* LiBiTiSnO6 in No. 146, +1.5% [11-20] uniaxial strain: DFT (r2SCAN) energy difference ΔE with respect to the unstrained lattice 0.205 meV atom⁻¹, uniaxial tensile stress (negative in compression) 0.471 GPa
* PbSn4S5 in No. 139, -0.75% biaxial strain parallel to (001): DFT (r2SCAN) energy difference ΔE with respect to the unstrained lattice 1.441 meV atom⁻¹, avg. in-plane stress (+ = tension) -1.235 GPa
* tungsten carbide (WC) in No. 225, -1% biaxial strain parallel to (110): MACE-MPA-0 (machine-learned potential) energy difference ΔE with respect to the unstrained lattice 2.825 meV atom⁻¹, avg. in-plane stress (+ = tension) -4.540 GPa
* ordered In0.5Ga0.5As0.5Sb0.5 in No. 25, -1.5% biaxial strain parallel to (010): SCAN energy difference ΔE with respect to the unstrained lattice 4.361 meV atom⁻¹, avg. in-plane stress (+ = tension) -1.592 GPa
* ordered Mg0.5Cd0.25Zn0.25O in No. 123, -1.5% biaxial strain parallel to (001): DFT (PBEsol) energy difference ΔE with respect to the unstrained lattice 4.615 meV atom⁻¹, avg. in-plane stress (+ = tension) -4.445 GPa
* MgLa2TiO6 in No. 14, [010]–[100] shear strain: +1.5%: PET-OMat-S (machine-learned potential) energy difference ΔE with respect to the unstrained lattice 0.636 meV atom⁻¹, shearing stress 1.104 GPa
* ordered SnGe0.5Si1.5N4 in No. 6, under biaxial strain of +3.6% in the (001) plane, other dimensions fixed: DFT (PBEsol) energy difference ΔE with respect to the unstrained lattice 32.68 meV atom⁻¹, avg. in-plane stress (+ = tension) 11.47 GPa
* orthorhombic magnesium germanium nitride in No. 33, +1% biaxial strain parallel to (001): PET-OMat-S (machine-learned potential) energy difference ΔE with respect to the unstrained lattice 2.339 meV atom⁻¹, avg. in-plane stress (+ = tension) 3.043 GPa
* Fe3Pt2Ni3 in No. 99, -1.5% [110] uniaxial strain: EAM (force field) energy difference ΔE with respect to the unstrained lattice 0.997 meV atom⁻¹, uniaxial tensile stress (negative in compression) -1.961 GPa
* potassium chloride (KCl), -2.4% biaxial strain parallel to (001): DFT (PBE) energy difference ΔE with respect to the unstrained lattice 5.778 meV atom⁻¹, avg. in-plane stress (+ = tension) -1.172 GPa
* Ge5Si in No. 164, -3% biaxial strain parallel to (0001): Tersoff (force field) energy difference ΔE with respect to the unstrained lattice 24.94 meV atom⁻¹, avg. in-plane stress (+ = tension) -6.257 GPa
* ZrPCl in No. 156, +0.8% biaxial strain parallel to (0001): PBE+D3(BJ) energy difference ΔE with respect to the unstrained lattice 1.010 meV atom⁻¹, avg. in-plane stress (+ = tension) 0.960 GPa
* copper(I) sulfide (Cu2S) in No. 224, under biaxial strain of +3% in the (001) plane, other dimensions fixed: DFT (r2SCAN) energy difference ΔE with respect to the unstrained lattice 14.49 meV atom⁻¹, avg. in-plane stress (+ = tension) 3.947 GPa
* Ge2BiSbSe5 in R3m, +1% biaxial strain in the (0001) plane: rev-vdW-DF2 energy difference ΔE with respect to the unstrained lattice 1.135 meV atom⁻¹, avg. in-plane stress (+ = tension) 0.821 GPa
* alpha-silicon nitride, [11-20]–[0001] shear strain: +4.5%: SevenNet-0 (machine-learned potential) energy difference ΔE with respect to the unstrained lattice 7.742 meV atom⁻¹, shearing stress 5.141 GPa
* Rh5B4 in No. 194, under uniaxial strain of -1.5% in the [11-20] direction, other dimensions fixed: PET-OMAD-S (machine-learned potential) energy difference ΔE with respect to the unstrained lattice 2.971 meV atom⁻¹, uniaxial tensile stress (negative in compression) -6.083 GPa
* HAlO2 in Cmc21, +1.6% biaxial strain in the (010) plane, other dimensions held: PBE+D3(BJ) energy difference ΔE with respect to the unstrained lattice 4.560 meV atom⁻¹, avg. in-plane stress (+ = tension) 6.150 GPa
* YInN2 in P4/nmm, -0.75% biaxial strain in the (001) plane: DFT (PBEsol) energy difference ΔE with respect to the unstrained lattice 1.536 meV atom⁻¹, avg. in-plane stress (+ = tension) -2.280 GPa
* ordered Mg0.4Zn0.6O in No. 44, -3% biaxial strain parallel to (010): rigid-ion Morse (force field) energy difference ΔE with respect to the unstrained lattice 12.84 meV atom⁻¹, avg. in-plane stress (+ = tension) -5.552 GPa
* Ag5CuSn2 in No. 25, under uniaxial strain of +1.5% in the [100] direction, other dimensions fixed: MACE-MPA-0 (machine-learned potential) energy difference ΔE with respect to the unstrained lattice 1.171 meV atom⁻¹, uniaxial tensile stress (negative in compression) 1.286 GPa
* B2 nickel monoaluminide in No. 221, [110]–[001] shear strain: +3%: MEAM (force field) energy difference ΔE with respect to the unstrained lattice 4.114 meV atom⁻¹, shearing stress 3.703 GPa
* CaF2-type cobalt disilicide, -2.25% biaxial strain parallel to (111): PET-OMAD-S (machine-learned potential) energy difference ΔE with respect to the unstrained lattice 13.13 meV atom⁻¹, avg. in-plane stress (+ = tension) -6.604 GPa
* Sr3AlAs3 in No. 64, under uniaxial strain of -4.5% in the [100] direction, other dimensions fixed: PET-OMAD-S (machine-learned potential) energy difference ΔE with respect to the unstrained lattice 16.64 meV atom⁻¹, uniaxial tensile stress (negative in compression) -4.580 GPa
* rhombohedral double perovskite Ba2BiTaO6, -1% biaxial strain parallel to (0001): PET-MAD-S 1.6 (machine-learned potential) energy difference ΔE with respect to the unstrained lattice 2.258 meV atom⁻¹, avg. in-plane stress (+ = tension) -2.297 GPa